Simulation summary

According to LDA (VWN), InS (P63/mmc, No. 194) has a theoretical lowest direct band-gap energy E_dir of 0.574 eV. Measurements on InS (β, orthorhombic) find a smallest direct gap of 2.58 eV.
At the GGA-PBEsol level, ordered Mg0.2Zn0.8S (R3m, No. 160) shows a mass per unit volume of 3.730 g/cm^3, a ⟨dNN⟩ of 2.330 Å, a length of lattice vector a of 3.824 Å, a unit-cell parameter c of 47.05 Å and a mean bond length between the Mg site and its 4 nearest neighbours of 2.403 Å.
According to GGA-PBEsol, Sn4Pb9Si3 (P3m1, No. 156) has a ΔHf of 0.33 eV per atom.
According to DFT-LDA, CoFePt2Ni4 (Pmmm, No. 47) has a length of lattice vector a of 3.580 Å, a b of 3.587 Å, a unit-cell parameter c of 7.151 Å, a mass per unit volume of 13.38 g/cm^3, a ⟨dNN⟩ of 2.528 Å and a distance from cobalt to the closest atom in its first coordination shell of 2.525 Å.